Calculated properties

According to HISS, BiInO3 in Pnma has a calculated largest gap near EF of 4.377 eV and a calculated energy of the lowest unoccupied state relative to the highest occupied state of 4.377 eV.